With r²SCAN, we obtain for C replacing O, plus added F, near the interface of an amorphous SiO2 layer on amorphous InGaZnO4 (within non-crystalline InGaZnO4, 5.4 Å from interface no. 1) (remark: one site in one model; shallow levels aren't counted; includes a wider rearrangement of the stack) a q for E_VBM ≤ EF ≤ E_CBM in a-InGaZnO4 of 5 e.